DFT results

## hydroxylated h-La₂O₃(0001) with 10.0 OH/nm², reaction O-H* + O-Hf(C5H5)(NMe2)2* → (O)2Hf(C5H5)(NMe2)* + HNMe2 (later ligand exchange; following O-H* + HfCp(NMe2)3 → O-Hf(C5H5)(NMe2)2* + HNMe2; the grafted Hf is bonded to one O and one OH of the surface), 1.20 nm² cell
transition-state theory on r²SCAN+rVV10 results
remark: this method missed its lab check on barriers; the products lie above the transition state
log10(k/s⁻¹) at 100 °C: 10.5
log10(k/s⁻¹) at 200 °C: 11.0
log10(k/s⁻¹) at 300 °C: 11.3
log10(k/s⁻¹) at 400 °C: 11.6

## ZrO₂(1̄11) (monoclinic phase, bare surface), ligand transfer O* + NbF5 → O-NbF4* + F*, which hands F to a top Zr atom (originally bonded to 6 O), 1.33 nm² cell
transition-state theory on RPBE//r²SCAN+rVV10 results
remark: not checked against measurements; a higher saddle may lie on the way
common logarithm of the elementary-step rate constant in s⁻¹ at 150 °C, referenced to the adsorbed state: 7.6
common logarithm of the elementary-step rate constant in s⁻¹ at 250 °C, referenced to the adsorbed state: 8.6
common logarithm of the elementary-step rate constant in s⁻¹ at 350 °C, referenced to the adsorbed state: 9.2

## amorphous SiO₂ with 4.1×10¹⁴ OH/cm², reaction O-H* + O-SiH3* → (O)2SiH2* + H2 (later ligand exchange; following O-H* + SiH3(NiPr2) → O-SiH3* + HNiPr2; the grafted Si is bonded to one O of the surface), 1.45 nm² cell
transition-state theory on ωB97M-V//r²SCAN+rVV10 with a CCSD(T) cluster correction results
remark: r2SCAN+rVV10 missed its lab check on barriers; one patch of a glass that a learned potential made
log10(k/s⁻¹) at 100 °C: -7.2
log10(k/s⁻¹) at 200 °C: -3.4
log10(k/s⁻¹) at 300 °C: -0.9
log10(k/s⁻¹) at 400 °C: 0.8

## bilayer-stepped 4H-SiC(0001̄), otherwise H-saturated, reaction CH3* + H* → CH4(g) (recombinative desorption) at an atom of a step's edge and the lower terrace's nearest (Si-CH3 and C-H), 2.62 nm² cell
transition-state theory on rev-vdW-DF2//r²SCAN+rVV10 results
remark: r2SCAN+rVV10 missed its lab check on barriers; a state with two lone dangling bonds may have a lower, spin-polarized form
log10(k/s⁻¹) at 1100 °C: 2.6
log10(k/s⁻¹) at 1350 °C: 4.3
log10(k/s⁻¹) at 1600 °C: 5.6

## β-Si₃N₄(0001) bearing 6.0 NH₂ groups and 6.0 NH groups per nm², reaction N-H* + GaMe3 → N-GaMe2* + CH4 (first ligand exchange), 1.50 nm² cell
transition-state theory on rev-vdW-DF2//r²SCAN+rVV10 results
remark: r2SCAN+rVV10 missed its lab check on barriers
log k (base 10, s⁻¹) referenced to the adsorbed state, T = 300 °C: 2.2
log k (base 10, s⁻¹) referenced to the adsorbed state, T = 400 °C: 3.7

## uncovered Mo(110) surface, reaction OMe* → H2C=O* + H* (ligand's decomposition on a metal; following MeOH → OMe* + H), 1.12 nm² cell
transition-state theory on r²SCAN+rVV10 results
log10(k/s⁻¹) at 100 °C: 3.0
log10(k/s⁻¹) at 200 °C: 5.1
log10(k/s⁻¹) at 300 °C: 6.4
log10(k/s⁻¹) at 400 °C: 7.4

## GaN(0001) 2×2 (N adatoms, H-covered), reaction CH3(g) + H* → CH4(g) (abstraction by a radical) at a surface N adatom, 1.05 nm² cell
transition-state theory on r²SCAN+rVV10 results
remark: this method missed its lab check on barriers; a higher saddle may lie on the way; an electron probably moves on adsorption; the barrier may be largely the molecule's release from another site; the surface has already gained unpaired spins
log k (base 10, s⁻¹) referenced to the adsorbed state, T = 700 °C: 7.3
log k (base 10, s⁻¹) referenced to the adsorbed state, T = 900 °C: 8.4
log k (base 10, s⁻¹) referenced to the adsorbed state, T = 1100 °C: 9.2

## hydroxylated α-Al₂O₃(0001) with 15.3 bridging OH/nm², reaction O-H* + BCl3 → O-BCl2* + HCl (first ligand exchange), 1.37 nm² cell
transition-state theory on rev-vdW-DF2//r²SCAN+rVV10 results
remark: r2SCAN+rVV10 missed its lab check on barriers; the products lie above the transition state
log k (base 10, s⁻¹) referenced to the adsorbed state, T = 100 °C: 10.3
log k (base 10, s⁻¹) referenced to the adsorbed state, T = 200 °C: 10.9
log k (base 10, s⁻¹) referenced to the adsorbed state, T = 300 °C: 11.2
log k (base 10, s⁻¹) referenced to the adsorbed state, T = 400 °C: 11.4

## Si0.5Ge0.5(100)-(2×1), with one H on each dimer atom, etch step (*Si)Si(OH)3 + H2O(g) + H2O(g) → *SiH + H2O(g) + Si(OH)4(g) (H2O breaking the last Si-Si back bond, with a second H2O as the proton's relay; once the site has reacted with 2 H2O), at the Si that starts bonded to O at 1.63, O at 1.64, O at 1.65 and Si at 2.36 Å, whose 2.36 Å bond breaks, 1.22 nm² cell
transition-state theory on HSE06-D3(BJ)//r²SCAN+rVV10 with a ωB97M-V cluster correction results
remark: r2SCAN+rVV10 missed its lab check on barriers; one random arrangement of the alloy
decadic logarithm of the barrier-crossing rate constant in s⁻¹ from the adsorbed state at 25 °C: -3.8
decadic logarithm of the barrier-crossing rate constant in s⁻¹ from the adsorbed state at 250 °C: 3.1
decadic logarithm of the barrier-crossing rate constant in s⁻¹ from the adsorbed state at 600 °C: 6.7

## ScF3(100) at its fivefold site, ligand transfer F* + Si(CH3)4 → CH3* + SiF(CH3)3, which hands CH3 to a top Sc atom (originally bonded to 5 F), 1.62 nm² cell
transition-state theory on ωB97M-V//r²SCAN+rVV10 results
remark: r2SCAN+rVV10 missed its lab check on barriers; the products lie above the transition state
common logarithm of the elementary-step rate constant in s⁻¹ at 150 °C, referenced to the adsorbed state: -8.7
common logarithm of the elementary-step rate constant in s⁻¹ at 250 °C, referenced to the adsorbed state: -4.7
common logarithm of the elementary-step rate constant in s⁻¹ at 350 °C, referenced to the adsorbed state: -1.9

## clean dimer-reconstructed Si(001)-2×1, four dimers per supercell, reaction Si2H6(g) → SiH3* + SiH3* (dissociative adsorption; the two halves go to facing atoms of two dimer rows) at whichever two nearby dimer atoms give the lowest path (bare Si and bare Si), 1.18 nm² cell
transition-state theory on rev-vdW-DF2//r²SCAN+rVV10 results
remark: r2SCAN+rVV10 missed its lab check on barriers; a spin crossing wasn't calculated; a state with two lone dangling bonds may have a lower, spin-polarized form
log k (base 10, s⁻¹) referenced to the adsorbed state, T = 800 °C: 10.3
log k (base 10, s⁻¹) referenced to the adsorbed state, T = 1000 °C: 10.6

## Cl-covered Ru(0001) (4.0 Cl atoms per nm² on the terrace), etch step *RuO2Cl + *Cl → RuO2Cl2(g) (the Ru is an adatom, and takes Cl from the terrace), 1.01 nm² cell
transition-state theory on r²SCAN+rVV10 results
remark: not checked against measurements; a higher saddle may lie on the way; the products lie above the transition state
log10(k/s⁻¹) for barrier crossing at 25 °C: 4.6
log10(k/s⁻¹) for barrier crossing at 250 °C: 8.2
log10(k/s⁻¹) for barrier crossing at 600 °C: 10.2

## otherwise clean Si(001)-2×1 with one P atom occupying the closest equivalent top site that is not bonded to the site, reaction H* + H* → H2(g) (recombinative desorption) at the two atoms of one dimer (Si-H and Si-H), 2.36 nm² cell
transition-state theory on HSE06-D3(BJ)//r²SCAN+rVV10 results
remark: r2SCAN+rVV10 missed its lab check on barriers
log10(k/s⁻¹) at 400 °C: -5.0
log10(k/s⁻¹) at 600 °C: -0.8
log10(k/s⁻¹) at 800 °C: 1.9
log10(k/s⁻¹) at 1000 °C: 3.7

## clean GaSb(110), reaction Sn (adatom) + Ga (top layer) → Sn (top layer) + Ga (adatom) (an adatom's exchange into the top layer), 1.58 nm² cell
transition-state theory on r²SCAN+rVV10 results
remark: not checked against measurements
log10(k/s⁻¹) at 400 °C: 4.9
log10(k/s⁻¹) at 550 °C: 6.3
log10(k/s⁻¹) at 700 °C: 7.3

## adsorbate-free In₂O₃(111) (bixbyite), ligand transfer O* + BF3 → O-BF2* + F*, which hands F to a top In atom (originally bonded to 5 O), 1.78 nm² cell
transition-state theory on ωB97M-V//r²SCAN+rVV10 results
remark: not checked against measurements; the ligand ends on another atom
common logarithm of the elementary-step rate constant in s⁻¹ at 150 °C, referenced to the adsorbed state: 7.8
common logarithm of the elementary-step rate constant in s⁻¹ at 250 °C, referenced to the adsorbed state: 9.0
common logarithm of the elementary-step rate constant in s⁻¹ at 350 °C, referenced to the adsorbed state: 9.7

## amorphous AlOF, ligand transfer F* + Hacac → acac* + HF, which hands acac to a top Al atom (originally bonded to 4 F and 2 O), 1.39 nm² cell
transition-state theory on ωB97M-V//r²SCAN+rVV10 results
remark: r2SCAN+rVV10 missed its lab check on barriers; a higher saddle may lie on the way; a lower path may exist; one site of one small amorphous model; the barrier may be largely the molecule's release from another site; the starting site has a lower form
common logarithm of the elementary-step rate constant in s⁻¹ at 150 °C, referenced to the adsorbed state: -10.4
common logarithm of the elementary-step rate constant in s⁻¹ at 250 °C, referenced to the adsorbed state: -6.0
common logarithm of the elementary-step rate constant in s⁻¹ at 350 °C, referenced to the adsorbed state: -2.9

## 2×1 reconstruction of the clean Ge(001) surface, reaction As (adatom) + Ge (top layer) → As (top layer) + Ge (adatom) (an adatom's exchange into the top layer), 2.56 nm² cell
transition-state theory on rev-vdW-DF2//r²SCAN+rVV10 results
remark: not checked against measurements
log10(k/s⁻¹) at 300 °C: 5.2
log10(k/s⁻¹) at 400 °C: 6.3
log10(k/s⁻¹) at 500 °C: 7.1

## bare InAs(110) surface, reaction N (adatom) + As (top layer) → N (top layer) + As (adatom) (an adatom's exchange into the top layer), 1.57 nm² cell
transition-state theory on r²SCAN+rVV10 results
remark: not checked against measurements
log10 k (s⁻¹) for barrier crossing starting from an intermediate, 400 °C: 4.6
log10 k (s⁻¹) for barrier crossing starting from an intermediate, 550 °C: 6.1
log10 k (s⁻¹) for barrier crossing starting from an intermediate, 700 °C: 7.1

## Si(001)-(2×1) with spectator H adatoms and a single Sn atom buried directly below the reaction site, reaction SiH2Cl2(g) → SiH2Cl* + Cl* (dissociative adsorption) at the two atoms of one dimer (bare Si and bare Si), 2.36 nm² cell
transition-state theory on rev-vdW-DF2//r²SCAN+rVV10 results
remark: r2SCAN+rVV10 missed its lab check on barriers
log k (base 10, s⁻¹) referenced to the adsorbed state, T = 800 °C: 11.3
log k (base 10, s⁻¹) referenced to the adsorbed state, T = 1000 °C: 11.4

## hydroxylated β-Ga2O3(010), with 5.8 terminal OH and 5.8 bridging OH per nm², reaction O-H* + ZrCl4 → O-ZrCl3* + HCl (first ligand exchange), 1.37 nm² cell
transition-state theory on ωB97M-V//r²SCAN+rVV10 results
remark: r2SCAN+rVV10 missed its lab check on barriers; other bonds change too; the products lie above the transition state
log k (base 10, s⁻¹) referenced to the adsorbed state, T = 100 °C: 0.8
log k (base 10, s⁻¹) referenced to the adsorbed state, T = 200 °C: 3.2
log k (base 10, s⁻¹) referenced to the adsorbed state, T = 300 °C: 4.8
log k (base 10, s⁻¹) referenced to the adsorbed state, T = 400 °C: 5.9

## Cl-covered W(110) (3.5 Cl atoms per nm² on the terrace), etch step *WCl4 + *Cl → WCl5(g) (the W is an adatom, and takes Cl from the terrace), 1.13 nm² cell
transition-state theory on rev-vdW-DF2//r²SCAN+rVV10 results
remark: not checked against measurements; the products lie above the transition state
log10 k_forward (s⁻¹) from the initial state, 25 °C: -3.7
log10 k_forward (s⁻¹) from the initial state, 250 °C: 3.3
log10 k_forward (s⁻¹) from the initial state, 600 °C: 7.0

## Br-covered Rh(111) (1.0 Br atoms per nm² on the terrace), etch step *RhBr + *Br → RhBr2(g) (the Rh is an adatom, and takes Br from the terrace), 0.99 nm² cell
transition-state theory on r²SCAN+rVV10 results
remark: not checked against measurements; r2SCAN+rVV10's magnetism here may be an artefact; the products lie above the transition state; the saddle may be that of another motion
log10(k/s⁻¹) for barrier crossing at 25 °C: 10.4
log10(k/s⁻¹) for barrier crossing at 250 °C: 11.2
log10(k/s⁻¹) for barrier crossing at 600 °C: 11.7

## otherwise H-terminated GaN(0001) with one Al atom substituted at the nearest equivalent top-layer site not bonded to the reaction site, reaction NH2* + H* → NH3(g) (recombinative desorption) at two neighbouring top atoms (Ga-NH2 and Ga-H), H on three top atoms in four, 1.05 nm² cell
transition-state theory on ωB97M-V//r²SCAN+rVV10 results
remark: r2SCAN+rVV10 missed its lab check on barriers; the products lie above the transition state; the surface rearranged as it relaxed
decadic logarithm of the kinetic constant in 1/s from the starting configuration of the reaction path at 700 °C: 4.0
decadic logarithm of the kinetic constant in 1/s from the starting configuration of the reaction path at 900 °C: 5.7
decadic logarithm of the kinetic constant in 1/s from the starting configuration of the reaction path at 1100 °C: 6.9

## Cl-covered Pt(111) (0.9 Cl atoms per nm² on the terrace), etch step *PtCl2 + *Cl → PtCl3(g) (the Pt is an adatom, and takes Cl from the terrace), 1.07 nm² cell
transition-state theory on rev-vdW-DF2//r²SCAN+rVV10 results
remark: not checked against measurements; a higher saddle may lie on the way; its electronic state is in doubt; the products lie above the transition state
log10(k/s⁻¹) for barrier crossing at 25 °C: 4.2
log10(k/s⁻¹) for barrier crossing at 250 °C: 7.9
log10(k/s⁻¹) for barrier crossing at 600 °C: 9.8

## RuAl(110) bearing 1.0 Br per nm² on the terrace, etch step *AlBr + *Br → AlBr2(g) (the Al is an adatom, and takes Br from the terrace), 1.00 nm² cell
transition-state theory on RPBE//r²SCAN+rVV10 results
remark: not checked against measurements; a higher saddle may lie on the way; its electronic state is in doubt; r2SCAN+rVV10's magnetism here may be an artefact; the products lie above the transition state
log10(k/s⁻¹) for barrier crossing at 25 °C: 4.2
log10(k/s⁻¹) for barrier crossing at 250 °C: 7.6
log10(k/s⁻¹) for barrier crossing at 600 °C: 9.4

## clean Si0.75Ge0.25(001)-2×1, strained to the lattice of Si (−1.0%), reaction GeH4(g) → GeH3* + H* (dissociative adsorption; GeH3 goes to the Ge atom and H to the Si atom) at the two atoms of one dimer (bare Si and bare Ge), 2.36 nm² cell
transition-state theory on r²SCAN+rVV10 results
remark: this method missed its lab check on barriers; one random arrangement of the alloy; other bonds change too
log k (base 10, s⁻¹) referenced to the adsorbed state, T = 800 °C: 10.7
log k (base 10, s⁻¹) referenced to the adsorbed state, T = 1000 °C: 11.0

## uncovered Co(0001) surface, reaction SiMe3* → SiMe2* + Me* (further dissociation; following SiMe3(NMe2) → SiMe3* + NMe2*; the grafted Si is bonded to three Co of the surface), 0.84 nm² cell
transition-state theory on rev-vdW-DF2//r²SCAN+rVV10 results
remark: not checked against measurements
log10(k/s⁻¹) at 100 °C: 7.0
log10(k/s⁻¹) at 200 °C: 8.1
log10(k/s⁻¹) at 300 °C: 8.8
log10(k/s⁻¹) at 400 °C: 9.3

## otherwise clean GaAs(001)-c(4×4)α, reaction C2H5* → H* + C2H4(g) (β-hydride elimination; the group's β H atom goes to a surface Ga atom that is two bonds from its site) at the two atoms of one dimer (Ga-C2H5 and bare As), the dimer is the middle one of its block, 1.28 nm² cell
transition-state theory on rev-vdW-DF2//r²SCAN+rVV10 results
remark: not checked against measurements; a lower path may exist; the products lie above the transition state
log10(k/s⁻¹) at 400 °C: 1.9
log10(k/s⁻¹) at 550 °C: 3.9
log10(k/s⁻¹) at 700 °C: 5.3